Computed values

Calculations on NaZnHCl2 [#47] (under 20 GPa pressure) with GGA-PBE yield a harmonic mean of the directional hole effective masses of 0.900 mₑ.
With r²SCAN, we obtain for BaAg2SnS4 [#23] (ε_biax = -0.5% in the (001) plane) a harmonic mean of the directional hole effective masses of 0.459 mₑ.